Computed values

DFT (r2SCAN) predicts that Re2CrCa2O12 (space group Pba2) has an electronic permittivity by r2SCAN of 2.82. r2SCAN+U predicts that TiCuNa2O4 (space group C2/m) has a largest atomic moment of 0.68 μB, a magnetisation of 0.00 T and a lead of parallel spins over the best other order of -0.6 meV per magnetic atom. r2SCAN+U gives W2V2BiSmO12 (space group P2_1) (remark: without scattering by spins) a lattice thermal conductivity along a at 300 K by the Boltzmann equation in r2SCAN+U of 2.84 W/(m K), a lattice thermal conductivity along b at 300 K by the Boltzmann equation in r2SCAN+U of 2.61 W/(m K), a lattice thermal conductivity along c at 300 K by the Boltzmann equation in r2SCAN+U of 2.19 W/(m K), a lattice thermal conductivity in its best direction at 300 K by the Boltzmann equation in r2SCAN+U of 2.85 W/(m K) and a mean lattice thermal conductivity with one isotope of each element at 300 K by the Boltzmann equation in r2SCAN+U of 2.55 W/(m K). DFT (r2SCAN) predicts that Zr6AsS4 (space group C2/m) (remark: the magnetic order is undecided) has a net magnetic moment of 0.1 μB per atom. hybrid DFT (HSE06) predicts that WTiZnO6 (space group P1) has a net magnetic moment of 0.0 μB per atom. DFT (r2SCAN) predicts that RbNi2F6 (space group Fd-3m) has a least plasma energy over polarisations of 1.63 eV, a ratio of the second-greatest to the greatest of the three principal plasma energies of 1, a share of sunlight that a flat surface absorbs of 71 %, a transmittance of daylight through a film 200 nm thick of 85 %, a plasmonic quality −ε1/ε2 at 555 nm of 0.00 and a reflectance at 555 nm of 1 %. DFT (r2SCAN) predicts that the (001) surface of Zn2SnAs2Se (space group I-4m2) has a surface energy of 0.5 J/m². Boltzmann equation in r2SCAN gives InRhTeO6 (space group P42nm) (temperature: 300) a mean lattice thermal conductivity in r2SCAN at 300 K of 15.7 W/(m K), a lattice thermal conductivity in its worst direction at 300 K by the Boltzmann equation in r2SCAN of 14.43 W/(m K), a ratio of the best direction's lattice thermal conductivity to the worst's at 300 K by the Boltzmann equation in r2SCAN of 1.27, a mean width of the phonons, as a share of their frequency, at 300 K by the Boltzmann equation in r2SCAN of 0.88 % and a share of the lattice thermal conductivity that is tunnelling between modes at 300 K by the Boltzmann equation in r2SCAN of 2.44 %.